Simulation summary

Crystal & Space group & System & Theory & Remark & Result & experiment \\
\hline
MnWN2 & P6_3/mmc & (0001)-oriented surface & r2SCAN & perhaps lowered by a distortion & surface energy per unit area 2.45 J/m^2 & - \\
YBeSiBO6 & P-1 & - & a fit to the RPA's screening (on r2SCAN's bands) & - & reciprocal screening length 1.51 Å⁻¹ & - \\
Y2ZnGeO6 & C2 & - & r2SCAN & - & calculated energy gap 3.74 eV & - \\
WSi3 & Pbcm & - & r2SCAN & - & V/N 14.8 Å^3/atom & - \\
ordered CsGe0.25Si0.75 & P-43n & - & r2SCAN & - & ρ_calc 3.60 g/cm³; ΔE vs. competing phases 0 meV per atom; cohesive energy 2.78 eV/atom & - \\
Zr2Co2In & P4/mbm & - & r2SCAN & - & ρ_calc 7.91 g/cm³; ΔE vs. competing phases 1 meV per atom; cohesive energy 4.99 eV/atom; density of states at the Fermi level 0.74 per eV per atom & - \\
TmWO3(PO4) & Pm & - & r2SCAN+rVV10 & - & V/N 14.0 Å^3/atom & - \\
TiFeBe4 & P-6m2 & - & r2SCAN & - & ρ_calc 3.76 g/cm³; ΔE vs. competing phases 155 meV per atom; cohesive energy 4.24 eV/atom; density of states at the Fermi level 0.12 per eV per atom & - \\
Lu3RhO6 & R-3 & - & r2SCAN+rVV10 & - & magnetic moment per atom 0.00 μ_B/atom & - \\
Pt2Ga3Si & Pn-3m & (211)-oriented surface & r2SCAN & - & work function 4.49 eV & - \\
Pm3Sc3Tl2C2 & R-3m & - & r2SCAN & - & G 66.8 GPa; Young's modulus 159 GPa & - \\
SrV3NSe4 & P-1 & - & r2SCAN & - & V/N 22.2 Å^3/atom & - \\
Y2FeS4 & R-3m & - & r2SCAN+rVV10 & - & ρ_calc 3.81 g/cm³; ΔE vs. competing phases 177 meV per atom; cohesive energy 5.41 eV/atom & - \\
ilmenite-type zinc metasilicate & R-3 & - & HSE06 & - & ΔH_f -2.26 eV/atom & ZnSiO3 (phase not stated): formation enthalpy -1260 kJ/mol (298 K) \\
Ba5CAs2 & P2_1 & - & r2SCAN & - & maximum atomic magnetic moment μ_max 0.06 μB; μ_0M_s 0.00 T & - \\
SrMo2O5 & R-3m & - & r2SCAN & - & magnetic moment per atom 0.00 μ_B/atom & - \\